Computed values

Crystal & Space group & Case & Theory & Remark & Result \\
\hline
NiSi$_2$P$_3$ & Imm2 & - & LDA & - & near-Fermi-level density of states (DOS, window half-width ≈ 0.2 eV) 0.231 states/eV per atom \\
ZrNi$_2$Si$_2$ & I4/mmm & (100) biaxial strain, ε = -1% & r2SCAN & - & near-Fermi-level density of states (DOS, window half-width ≈ 0.2 eV) 0.527 states/eV per atom; total energy per atom referenced to zero strain 2.751 meV per atom; mean in-plane stress σ$_∥$ (positive = tensile) -3.358 GPa \\
EuPtAl$_2$ & Cmcm & - & HSE06 & - & near-Fermi-level density of states (DOS, window half-width ≈ 0.2 eV) 0.404 states/eV per atom; spin polarization near the Fermi level 11.60 %; largest on-site spin moment 6.964 Bohr magnetons \\
Mg$_4$Li$_3$Ge & R-3m & - & rMS-RPBEl & - & near-Fermi-level density of states (DOS, window half-width ≈ 0.2 eV) 0.369 states/eV per atom \\
Ag4Mg5Ga & P4/mmm & - & vdW-DF-cx & - & near-Fermi-level density of states (DOS, window half-width ≈ 0.2 eV) 0.306 states/eV per atom \\
Ag$_5$Cu$_3$ & P4/mmm & - & PBEsol & - & near-Fermi-level density of states (DOS, window half-width ≈ 0.2 eV) 0.273 states/eV per atom \\
omega-Ti & - & uniaxial [0001] strain of -0.5% & WC & doubtful: the average over energy may be far from the value at the Fermi level itself, and can even change the other way & near-Fermi-level density of states (DOS, window half-width ≈ 0.2 eV) 1.017 states/eV per atom \\
NaLiVF$_6$ & P312 & - & OFR2 & - & near-Fermi-level density of states (DOS, window half-width ≈ 0.2 eV) 0.851 states/eV per atom; spin polarization near the Fermi level 100 %; largest on-site spin moment 0.987 Bohr magnetons \\
CoNi$_6$Ga & P4/mmm & - & HSE06 & - & near-Fermi-level density of states (DOS, window half-width ≈ 0.2 eV) 0.218 states/eV per atom; spin polarization near the Fermi level -10.59 %; largest on-site spin moment 2.294 Bohr magnetons \\
ordered Hf$_{0.5}$Zr$_{0.5}$N & P-6m2 & starting from the P-6m2 structure & vdW-DF2 & - & near-Fermi-level density of states (DOS, window half-width ≈ 0.2 eV) 0.269 states/eV per atom \\
Sr$_2$Pd$_4$As$_3$ & I-4m2 & (001) biaxial strain, ε = -1% & r2SCAN & - & near-Fermi-level density of states (DOS, window half-width ≈ 0.2 eV) 0.445 states/eV per atom; total energy per atom referenced to zero strain 1.940 meV per atom; mean in-plane stress σ$_∥$ (positive = tensile) -1.320 GPa \\
NiAgSn$_2$ & P2$_1$/m & uniaxial [010] strain of -4.5% & BLYP & - & near-Fermi-level density of states (DOS, window half-width ≈ 0.2 eV) 0.373 states/eV per atom \\